* CuAl2 (I4/mcm), Ag on Al's site, rich limits set by the pure elements or spontaneous vacancies, ignoring other compounds: r2SCAN (remark: not checked against measurements) solution energy (Cu-rich, Ag from bulk Ag) 0.41 eV, solution energy (Al-rich, Ag from bulk Ag) 0.65 eV
* carbon-bridged OSG (SiCOH) with bridging CH2:O = 1:3 (model Si32C16O48H32), one Cl2 molecule, at one cell's lowest site, centred 3.21 Å from the nearest atom of the undisturbed glass, closest contact Cl to O 2.70 Å: r2SCAN on r2SCAN+rVV10 geometries (remark: not checked against measurements; the glass is a bond-switching model; for the intact gas, which may also react with the glass) solution energy (from the free gas, negative if bound) -0.26 eV
* Rh (Fm-3m), Ru(Rh): r2SCAN (remark: not checked against measurements) solution energy (against bulk Ru) 0.04 eV
* Si36N22C28H54 model of a-SiCN:H at 39 at% H, one N2 molecule, at one cell's lowest site, centred 2.2 Å from the nearest atom of the undisturbed glass, closest contact N to H 2.47 Å: PBE0-D3(BJ) on r2SCAN+rVV10 geometries (remark: not checked against measurements; the glass is a bond-switching model) solution energy (from the free gas, negative if bound) -0.11 eV
* one Na interstitial in porous carbon-doped oxide (SiCOH) with a methyl-to-Si ratio of 2/3, charge +1, Fermi level at mid-gap, mean over cells' lowest sites: HSE06 on r2SCAN geometries (remark: not checked against measurements; the glass is a bond-switching model) solution energy (against a free Na atom) -2.53 eV
* Si28B6P4O75 model of BPSG with three B and two P for every 14 Si, one H2O molecule, at one cell's lowest site, centred 1.99 Å from the nearest atom of the undisturbed glass, closest contact H to O 1.54 Å: rev-vdW-DF2 on r2SCAN+rVV10 geometries (remark: not checked against measurements; the glass is a bond-switching model) solution energy (from the free gas, negative if bound) -0.90 eV
* Al2Au (Fm-3m), Cl(i), most stable site, Cl taken from HCl with release of H2: RPBE on rescaled r2SCAN geometries (remark: not checked against measurements) solution energy (without zero-point energy) 3.42 eV, solution energy (with zero-point energy from r2SCAN) 3.40 eV
* WC (P-6m2), interstitial Mg: optB86b-vdW on r2SCAN geometries (remark: not checked against measurements) solution energy (against bulk Mg) 8.75 eV